First-principles data

Crystal	Space group	System	Functional	Energy of a vacancy of S in a face [eV]
AgScHf2S6	P-31m	element: S	r²SCAN+rVV10	3.09